First-principles data

compound & space group & method & remark & mean lattice thermal conductivity at 300 K [W/(m K)] & lattice thermal conductivity across the c axis at 300 K [W/(m K)] & lattice thermal conductivity along the c axis at 300 K [W/(m K)] & mean lattice thermal conductivity at 300 K with a single isotope of each element [W/(m K)] \\
\hline
ordered CdSe0.125Te0.875 & P-4m2, tetragonal & GGA-PBEsol & doubtful & 4.513 & 4.500 & 4.538 & 4.566 \\